First-principles data

interstitial H in amorphous In-Ga-Zn oxide (In:Ga:Zn = 5:1:6), 162-atom sample no. 1 by HSE06 + transition-state theory with r²SCAN prefactors (remark: a learned potential made the glass; the activation energy is too high, to judge by measurements) -> log₁₀(D₀ / cm² s⁻¹) for charge state +1, 100–400 °C -0.9
interstitial H in amorphous In-Ga-Zn oxide (In:Ga:Zn = 4:1:1), 174-atom sample no. 5 by r²SCAN + transition-state theory (remark: a learned potential made the glass; the activation energy is too high, to judge by measurements) -> log₁₀(D₀ / cm² s⁻¹) for charge state +1, 100–400 °C -1.8
hydrogen interstitial (H_i) in a-In-Ga-Zn-O with In:Ga:Zn = 5:1:3, 168-atom sample no. 1 by HSE06 (relaxed in HSE06) + transition-state theory with r²SCAN prefactors (remark: a learned potential made the glass; the activation energy is too high, to judge by measurements) -> log₁₀(D₀ / cm² s⁻¹) for charge state +1, 100–400 °C -1.3
V_O in a-In-Ga-O (In:Ga = 1:5), 180-atom sample no. 7 by HISS + transition-state theory with r²SCAN prefactors (remark: a learned potential made the glass; not checked against measurements) -> log₁₀(D₀ / cm² s⁻¹) for charge state +2, 100–400 °C -2.4